{"compound": "KMgAs", "space_group": "P4/nmm", "method": "LDA", "volume [Å³ per atom]": 25.3}
{"compound": "RuCuO3", "space_group": "Pmmm", "method": "r2SCAN", "volume [Å³ per atom]": 11.1}
{"compound": "MgLa₂SnO₆", "space_group": "R3̄", "system": "uniaxial strain ε = +1.6% along [0001]", "method": "HISS", "volume [Å³ per atom]": 12.8}
{"compound": "Cs2CdTe2", "space_group": "Ibam", "method": "r2SCAN", "volume [Å³ per atom]": 46.5}
{"compound": "AgHg2GaTe4", "space_group": "I-42m", "system": "+2.4% biaxial strain in the (001) plane", "method": "r2SCAN", "volume [Å³ per atom]": 33.5}
{"compound": "Ta₅W", "space_group": "P4/mmm", "method": "MACE-MPA-0 (machine-learned potential)", "volume [Å³ per atom]": 17.9}
{"compound": "B2 iron monosilicide", "system": "at 3 GPa", "method": "TM", "volume [Å³ per atom]": 10.1}
{"compound": "Ba₃Sn₂O₇", "space_group": "Cmmm", "system": "+1% isotropic strain within the (001) plane", "method": "rigid-ion Morse (force field)", "volume [Å³ per atom]": 15.3}